Calculated properties

La4CoAl (#216)
functional: r²SCAN
electrons per atom (filled shells, Al 3p): 2.1
band centre from the Fermi level (filled shells, Al 3p): -2.02 eV